Within MACE-MPA-0 (machine-learned potential), intermetallic CoNi (space group P4/nmm, no. 129) is found to have a formation energy from the elements of -0.01 eV per atom. Within DFT (PBEsol), MgTl2SiTeSe3 (space group Cm, no. 8) is found to have a formation energy from the elements of -0.55 eV per atom.